First-principles data

PBEsol gives hexagonal CoPd(11-20) (No. 187) (7.9 Å film) a work function of 4.72 eV. PBEsol predicts that the (010) surface of W3Re (Immm) (8.9 Å film) has a work function of 5.02 eV.